Simulation summary

At the r²SCAN with semicore states level, an O atom (bonded to 1 In and 2 Ga at 1.84 to 2.28 Å) in amorphous InGaZnO4 generated with a cooling rate of 3 K/ps (sample 5, generated by quenching, no defect introduced) (remark: such values missed their lab check; a learned potential made the glass) shows a nuclear quadrupole coupling constant C_Q of ¹⁷O of 4.51 MHz.